DFT results

Q: What does PBEsol ΔSCF on r²SCAN+rVV10 geometries give for a surface N atom (bonded to 2 Si, and to Sn of the adsorbate; 0.1 Å below the adsorbate-free surface's top heavy atom) beside intact adsorbed Sn(NMe2)4 on adsorbate-free β-Si3N4(0001) (adsorption density 0.67 nm⁻²) (remark: its lab check passed, but had no case like this; the surface is metastable, as it has a lower form)?
A: The N 1s core-level binding energy (CLBE, from the surface's pre-adsorption vacuum level, aligned to one measured peak) is 403.01 eV and the N 1s chemical shift referenced to the substrate's own N 1s line is 0.20 eV.

Task: estimate the PBEsol ΔSCF on r²SCAN+rVV10 geometries result for an N atom (bonded to 2 C and Hf; one of 3 alike) of intact adsorbed Hf(NMe2)4 on AlN(10-10), with one F on each top Al and one H on each top N (coverage 1.08 per nm²) (remark: its lab check passed, but had no case like this).
Answer: N 1s core-level binding energy (CLBE, from the surface's pre-adsorption vacuum level, aligned to one measured peak) 403.74 eV and N 1s chemical shift referenced to the substrate's own N 1s line 0.23 eV